DFT results

We ran DFT-PBEsol on a (110) film of AgCuAl2 (about 8 Å thick) and found that its workfunction is 4.4 eV.
When a neutral W vacancy (V_{W}) in WMoN2 in P-6m2, No. 187 (36-atom cell, from the pure elements) is calculated with DFT-r2SCAN (remark: doubtful), the ΔEf is -1.9 eV.
We ran DFT-PBEsol on V substituting for Sn (next to 6 Se) in a sheet of Sn2Se3S (1 in 12) (remark: doubtful: it includes the strain energy of another functional's geometry) and found that its energy of substitution is -0.1 eV.
When Sn2S3Te in P3m1, No. 156 is calculated with r²SCAN+D3(BJ), the cell length a is 3.757 angstrom and the cell length c is 12.31 angstrom.